the reaction CH2CH2OH* → CH2CHOH* + H* on W(110) / RPBE//rev-vdW-DF2 (remark: not checked against measurements) / energy of reaction with all species adsorbed separately -0.47 eV
SiClCH3* -> SiCH3* + Cl* on PtSi(011) with Si termination, in the b < a < c setting / optB88-vdW//rev-vdW-DF2 (remark: not checked against measurements) / energy of reaction with all species adsorbed separately -0.39 eV
otherwise H-covered Ge(110), reaction SiH2(g) → SiH2* (addition to dangling bonds; the Si atom bridges the two sites) at two bonded surface atoms (bare Ge and bare Ge), 1.36 nm² cell / HSE06-D3(BJ)//r2SCAN+rVV10 (remark: not checked against measurements; a structure isn't fully relaxed) / energy change on going from the separated reactants to the product -2.85 eV
SiCl3OCH(CH3)2* → CH3CH(CH3)O* + SiCl3* on the Si-terminated C49-TiSi2(021) surface (a < c < b) / RPBE//rev-vdW-DF2 (remark: not checked against measurements) / energy of reaction with all species adsorbed separately -0.34 eV
CHNH2* decomposition to NH2* + CH* on an Al-terminated γ-TiAl(110) slab / rev-vdW-DF2 (remark: not checked against measurements) / energy of reaction with all species adsorbed separately -1.34 eV
amorphous InGaZnO4 with 6.9 OH per 100 Å² of surface, reaction [C4H9S]* + Ru(tmm)(CO)3 → [C4H9S]Ru(tmm)(CO)2* + CO (Ru(tmm)(CO)3 = tricarbonyl(trimethylenemethane)ruthenium) at a full inhibitor layer of butanethiol (bound by BuSH + OH* → C4H9S* + H2O; 5.2 per nm²), 1.16 nm² cell / r2SCAN+rVV10 (remark: not checked against measurements; one patch of a glass that a learned potential made; the slab has a lower form) / energy of the adsorbed products relative to the separated reactants 2.35 eV / reaction energy including product desorption, relative to the separated reactants 2.07 eV
Rh(111) with a terrace Br density of 1.0 per nm², etch step *RhBr + *Br → RhBr2(g) (the Rh is an adatom, and takes Br from the terrace), 0.99 nm² cell / RPBE//r2SCAN+rVV10 (remark: not checked against measurements; its electronic state is in doubt; r2SCAN+rVV10's magnetism here may be an artefact; the open-shell product is less sure) / reaction energy including product desorption 2.88 eV / energy change on desorption of the gaseous product 3.11 eV
a-Si3N4 with 4.3 NH2/nm² and 4.3 NH/nm², reaction N-H* + Ru(EtCp)2 → N-Ru(EtCp)* + EtCpH (Ru(EtCp)2 = bis(ethylcyclopentadienyl)ruthenium) at a full inhibitor layer of methanesulfonic acid (bound by MeSO3H + NH2* → CH3SO3* + NH3; 3.4 per nm²), 1.16 nm² cell / optB88-vdW//r2SCAN+rVV10 (remark: not checked against measurements; its edge-sharing tetrahedra may be unusually reactive; one patch of a glass that a learned potential made; the slab has a lower form) / energy of the adsorbed products relative to the separated reactants 2.43 eV / reaction energy including product desorption, relative to the separated reactants 2.91 eV